First-principles data

compound & space group & system & functional & E_vac − E_CBM [eV] \\
\hline
4H-AgI & P63mc & sheet, 1 layer & DFT-LDA & 4.0 \\
ClNZr & - & atomically thin sheet & GGA-PBEsol & 4.7 \\
(010) monoclinic ordered Ga₂Se₁.₅Te₁.₅ surface & Cm & 6.1 Å thick layer & r2SCAN+rVV10 & 4.0 \\
(110) orthorhombic FrI₃Zn surface & Cmc2₁ & 14.5 Å thick layer & r²SCAN & 1.9 \\